Q: What does r2SCAN+rVV10 give for a freestanding (201)-oriented antipolar Pbca ZrO2 thin film with a thickness of 8 cation layers (orientation given for a 10.1 × 5.3 × 5.1 Å bulk cell, each surface carrying 3 adsorbed H2O per 75 Å²) (remark: this method missed its lab check)?
A: The surface energy γ (mean of both faces, relative to the crystal and free H2O at 0 K) is 0.65 J/m² and the average adsorption energy E_ads per H2O molecule, referenced to the clean slab (negative if favourable) is -1.752 eV.